Calculated properties

DFT (PBEsol) gives L12 NbRh3 (remark: without LO-TO splitting) a top zone-centre optical mode of 220 cm-1.

PET-MAD-S 1.6 (machine-learned potential) gives CaSnTeO6 [P312, trigonal] a VRH shear modulus G of 54.79 GPa, a Hill Young's modulus EH of 139.9 GPa, an elastic constant C11 of 250.1 GPa, an elastic constant C12 of 115.6 GPa, an elastic constant C13 of 53.09 GPa and an elastic constant C33 of 109.0 GPa.

DFT (PBEsol) predicts that Al3P2As [Pmn21, orthorhombic] has a cell volume per atom of 21 Å³ per atom.

HSE06 hybrid DFT predicts that Cs2MgH4 [I4/mmm, tetragonal] (-1.2% equibiaxial strain in (100)) has a calculated energy band gap of 4.0 eV.

r2SCAN meta-GGA predicts that BaCu2SnS3Se [P1, triclinic] has a me* of 0.28 m₀.

revTPSS gives Ga4Se3S [P63mc, hexagonal] (remark: doubtful) a me* of 0.16 m₀.

M06-SX gives monoclinic Ba2BiSbO6 (+3% uniaxial strain parallel to [100]) a calculated lowest direct band-gap energy E_dir of 4.330 eV.

DFT (PBEsol) predicts that CsBaSb [P4/nmm] (remark: doubtful) has an average ε∞ of 6.162 and a mean long-wavelength refractive index of 2.482.

r2SCAN meta-GGA predicts that AlB2P2As [I-4m2, tetragonal] (+3% equibiaxial strain in (100)) has a cell parameter along the c axis of 15.67 angstrom, a density ρ of 3.235 g/cm³, an average nearest-neighbour interatomic distance of 2.119 angstrom, a shortest Al–neighbor distance in the first coordination shell of 2.334 angstrom, a longest Al bond length in the first coordination shell of 2.359 angstrom and a perpendicular strain ε⊥ along the (100) normal of -0.941 %.

HSE12s+SOC predicts that Ta3Nb5 [P4/mmm, tetragonal] has a calculated energy band gap of 0.0 eV.

HISS predicts that Pd3Zn [Pm-3m, cubic] (remark: without LO-TO splitting) has a top zone-centre optical mode of 222 cm-1.

PET-OMat-S (machine-learned potential) gives HfNb2CN2 [Immm] a compression modulus of 264 GPa.

PET-OMAD-S (machine-learned potential) gives ZrPbTe [P4/nmm] an elastic constant C44 of 38.51 GPa, a Poisson's ratio from the Hill-averaged bulk and shear moduli of 0.283, a vL (polycrystal) of 3.865 km s⁻¹, a speed of sound (shear waves, polycrystal) of 2.127 km s⁻¹ and a Debye characteristic temperature from elastic data of 241.4 K.

SevenNet-l3i5 (machine-learned potential) predicts that Be5Pt [F-43m] (+3.38% shear strain between [001] and [110]) has a strain energy of 2.783 meV/atom and a shear stress of 2.961 GPa.

r2SCAN meta-GGA gives RuPdP [F-43m, cubic] a bulk resistivity at room temperature of 5 μΩ·cm.

DFT (PBEsol) gives RbCuSe [P-6m2, hexagonal] a cell volume per atom of 25 Å³ per atom.

mTASK gives Cs2TiBr4Cl2 [I4/mmm, tetragonal] (remark: doubtful) a me* of 3.41 m₀.

r2SCAN+D3(BJ) gives Bi2TaNbO8 [C2] a cell volume per atom of 13 Å³ per atom.

HSE06 hybrid DFT gives Ti6HfTa2In3 [Cmmm, orthorhombic] a formation enthalpy of -0.1 eV per atom.

PBEsol+D3(BJ) gives KLi5F6 [C2/m] (remark: doubtful: the cell and its end members may not have kept one structure) an energy relative to the composition-weighted average of KF and LiF in their Fm-3m forms of 116.8 meV/atom.

DFT-LDA gives potassium hexafluoroarsenate (KAsF6) [R-3, rhombohedral] (+3% [0001] uniaxial strain, lateral dimensions fixed) a strain energy of 2.424 meV/atom and an axial stress under uniaxial loading (tensile positive) of 1.896 GPa.

SevenNet-l3i5 (machine-learned potential) gives Sc4PdHg [P4/mmm, tetragonal] (remark: without LO-TO splitting) a top zone-centre optical mode of 183 cm-1.

DFT-LDA predicts that sodium indate (NaInO2) [I-42d, tetragonal] has a softest optical mode frequency at q = 0 (negative if unstable) of 152.2 cm-1.

optB88-vdW gives Mg2Y [I4/mmm, tetragonal] a softest optical mode frequency at q = 0 (negative if unstable) of 147.2 cm-1.